a mean-field microkinetic model on RPBE//rev-vdW-DF2 (worse than guessing on published processes) run on Rh(C2H4)2(acac)/O2/H2 ABC-type thermal ALD process for Rh on Rh(100), doses: 10 Pa for 2 s then 100 Pa for 10 s then 100 Pa for 10 s, with 5 s purges, acac: acetylacetonate (remark: this model missed its lab check; the model has no sink for the precursor's carbon, so any that stays limits growth; saturation is unsure, as dense layers rebuild the surface; etching; that may be false, as this functional puts deposition too far uphill; the outcome rests on a by-product's vapour pressure, which is very unsure; etching may be this functional's error) finished: net growth per cycle of rhodium at a deposition temperature of 400 °C = -2.2 atoms/nm²